DFT results

PBEsol gives Al2BPAs2 (P3m1, No. 156) a wavenumber of the lowest-lying optical phonon at the Brillouin zone centre (negative if imaginary) of 60.68 1/cm, a directionally averaged lattice thermal conductivity κL at 300 K of 12.51 W/(m K), a basal-plane (⊥ c) lattice thermal conductivity at T = 300 K of 12.03 W/(m K), a c-axis κ_lat at 300 K of 13.45 W/(m K) and a directionally averaged lattice thermal conductivity at 300 K without isotope scattering of 12.52 W/(m K). LDA gives Sn2Rh (I4/mcm, No. 140) a near-Fermi-level density of states (DOS, window half-width ≈ 0.2 eV) of 0.387 states/eV per atom. CHGNet 0.3.0+D3(BJ) (machine-learned potential) predicts that Cd3Zn2Se3STe (Cm) (+1% uniaxial strain along [010]) has an average volume per atom of 26 Å3/atom. HSE06 predicts that δ1-MoN (+1.5% shear deformation between [1-100] and [11-20]) has a wavenumber of the lowest-lying optical phonon at the Brillouin zone centre (negative if imaginary) of 514.3 1/cm. PBEsol gives Bi2SrS6 (P-31m, No. 162) (-1% uniaxial strain parallel to [1-100]) a wavenumber of the lowest-lying optical phonon at the Brillouin zone centre (negative if imaginary) of -25.69 1/cm. LDA predicts that AlInGe2 (P4/mmm, No. 123) has a near-Fermi-level density of states (DOS, window half-width ≈ 0.2 eV) of 0.408 states/eV per atom and a ⟨vF⟩ of 10.30 10⁵ m/s. HSE06 predicts that Ru2W2CN (Imm2, No. 44) has a calculated energy gap of 0.0 eV. rSCAN gives CuRu2 (P-6m2, No. 187) a total magnetic moment per atom of 0.2 μB/atom. PET-OMAD-S (machine-learned potential) gives Bi2CdCaCs2 (P-4m2, No. 115) a wavenumber of the lowest-lying optical phonon at the Brillouin zone centre (negative if imaginary) of 43.22 1/cm, a directionally averaged lattice thermal conductivity κL at 300 K of 0.853 W/(m K), a basal-plane (⊥ c) lattice thermal conductivity at T = 300 K of 1.061 W/(m K), a c-axis κ_lat at 300 K of 0.438 W/(m K) and a directionally averaged lattice thermal conductivity at 300 K without isotope scattering of 0.855 W/(m K). PBEsol gives Ca3InAsO3 (P63/mmc) a heat of formation of -1.7 eV/atom. TM predicts that NbTiLa2Ge2 (P-4m2, No. 115) (remark: doubtful: the cell isn't fully relaxed) has a calculated energy gap of 0.0 eV. r2SCAN predicts that PbZrCdO5 (P-1, No. 2) has a static relative permittivity of 32. HSE06 predicts that PtZrY (P4/nmm, No. 129) has a heat of formation of -1.0 eV/atom. BLYP predicts that MgCuO2 (P4/mmm) has a near-Fermi-level density of states (DOS, window half-width ≈ 0.2 eV) of 0.185 states/eV per atom, a ⟨vF⟩ of 6.334 10⁵ m/s, a C11 of 324.3 GPa, a C12 of 199.5 GPa, a C13 of -2.96 GPa and a C33 of 211.7 GPa. MVS gives Al2PSb (R3m) (at 2 GPa) a calculated minimum direct energy gap of 1.427 eV. r2SCAN predicts that Zn2Hg4S3Se3 (P3m1, No. 156) (ε_biax = -2.25% in the (0001) plane, all other strains zero) has an E_strain of 10.17 meV atom⁻¹ and an average in-plane stress (σxx + σyy)/2 (tensile > 0) of -2.976 GPa.